Simulation summary

Calculations on Al2SbAs (P-4m2, tetragonal) (superlattice with a 3 + 3 repeat) with r²SCAN yield a crystal density of 3.998 g cm⁻³, a mean nearest-neighbor separation of 2.557 Å, a cell length a of 4.197 Å, a unit cell dimension c of 17.73 Å, a mean As–neighbor distance (4 nearest neighbors) of 2.500 Å and a mean Sb–neighbor distance (4 nearest neighbors) of 2.637 Å.
With r²SCAN, we obtain for BaSrCa2O8 (C2/m, monoclinic) a crystal density of 4.213 g cm⁻³, a mean nearest-neighbor separation of 1.790 Å, a cell length a of 12.41 Å, a cell length b of 4.957 Å, a unit cell dimension c of 6.222 Å and a conventional unit-cell parameter β of 116.9 degrees.
With HSE06, we obtain for LiAgO2 (C2/m, monoclinic) a crystal density of 5.592 g cm⁻³, a mean nearest-neighbor separation of 2.014 Å, a cell length a of 5.854 Å, a cell length b of 2.929 Å, a unit cell dimension c of 5.784 Å and a conventional unit-cell parameter β of 118.5 degrees.
With r2SCAN+D3(BJ), we obtain for ZnSiSe3 (R-3, rhombohedral) a crystal density of 5.154 g cm⁻³, a mean nearest-neighbor separation of 2.386 Å, a cell length a of 6.296 Å, a unit cell dimension c of 18.60 Å and a mean Si–neighbor distance (6 nearest neighbors) of 2.467 Å.